crystal  space group  case  observed  theory  result
Zn18Ta5  #123  spin-unpolarized  -  DFT-r2SCAN  ρ 10.04 g cm⁻³; crystal binding energy relative to isolated atoms 2.92 eV/atom; electronic DOS g(EF) 0.256 per eV per atom
CdBeP2Se  #14  -  -  DFT-PBE  ρ 4.23 g cm⁻³; formation energy ΔEcp relative to the most competing phases 192 meV per atom; crystal binding energy relative to isolated atoms 3.08 eV/atom; electronic DOS g(EF) 0.23 per eV per atom
CrBaSi2O6  #139  -  -  r²SCAN+U  ρ 3.99 g cm⁻³
thallium oxyfluoride  #15  -  TlOF (cubic, I213): density 9.9 g/cm³  DFT-r2SCAN  ρ 9.30 g cm⁻³; crystal binding energy relative to isolated atoms 3.29 eV/atom